{"compound": "polar Pca2₁ phase of ZrO₂ with 6.25 cat.% Y and Cl on 3.12% of anion sites", "system": "unstressed, disorder represented by a single Zr₃₀Y₂O₆₂Cl₂ quasirandom cell", "method": "r²SCAN+rVV10", "cell volume per cation [Å³]": 34.79, "average anion off-centring along the polar direction, relative to the fluorite sites [angstrom]": 0.303}
{"compound": "(Be, Si)-codoped GaN in the rocksalt structure (12.5% and 12.5% of cation sites, respectively)", "system": "unstressed, disorder represented by a single Ga₃₆Be₆Si₆N₄₈ quasirandom cell", "method": "r²SCAN+rVV10", "cell volume per cation [Å³]": 18.01}
{"compound": "layered hexagonal (held flat) AlN with Mg on 25% of the cation sites and Zr on 25% of the cation sites, with the dopants filling whole columns along c", "system": "Al₂₄Mg₁₂Zr₁₂N₄₈ supercell, zero stress", "method": "r²SCAN+rVV10", "cell volume per cation [Å³]": 23.00, "c/a axial ratio": 1.284}
{"compound": "layered hexagonal Al₀.₇₅Sc₀.₂₅N kept flat, O substituting on 6.25% of the anion sites, with vacancies on 2.08% of the cation sites compensating", "system": "Al₃₅Sc₁₂N₄₅O₃ SQS supercell, one configuration, coherent with wurtzite (0001) at -2% biaxial strain", "method": "r²SCAN+rVV10", "cell volume per cation [Å³]": 19.77, "c/a axial ratio": 1.451, "average in-plane normal stress, (σ_1 + σ_2)/2, tension positive [GPa]": -39.4}
{"compound": "(Sr, Ti)-codoped AlN in the rocksalt structure (4.17% and 4.17% of cation sites, respectively)", "system": "unstressed, disorder represented by a single Al₄₄Sr₂Ti₂N₄₈ quasirandom cell", "method": "r²SCAN+rVV10", "cell volume per cation [Å³]": 17.35}
{"compound": "tetragonal HfO₂ (P42/nmc) with La at 12.5% of cation sites, vacancies on 3.12% of O sites for charge compensation, and the dopants filling adjacent a-normal cation planes of the polar phase in turn", "system": "Hf₂₈La₄O₆₂ supercell, zero stress", "method": "r²SCAN+rVV10", "remark": "the tetragonal cell is distorted, and is tetragonal only on average", "cell volume per cation [Å³]": 34.22}
{"compound": "polar Pca2₁ phase of Hf₀.₅Zr₀.₅O₂ with 3.12 cat.% Ba and compensating vacancies on 1.56% of O sites", "system": "(001) film with ε_xx = ε_yy = +1% in the film plane, one Zr₁₆Hf₁₅BaO₆₃ SQS supercell, homogeneous reversal, former spacer layers carrying the polarization afterwards and former polar layers acting as spacers", "method": "r²SCAN+rVV10", "volume per cation at the transition state [Å³]": 34.72, "calculated electronic band gap (at the transition state) [eV]": 4.09}
{"compound": "polar o-phase (Pca21) ZrO₂ containing uncompensated O vacancies at a site concentration of 1.56%", "system": "(111) film at 0% biaxial strain, Zr32O63 cell, lowest unconstrained path found for polarization reversal in 32 formula units", "method": "r²SCAN+rVV10", "volume per cation at the transition state [Å³]": 33.93, "calculated electronic band gap (at the transition state) [eV]": 1.53}